Simulation summary

DFT-HSE06 predicts that intermetallic Mo₂PtNi [Pmm2] (in the unit cell of Mo₂PtAg) has a calculated E_gap of 0.00 eV.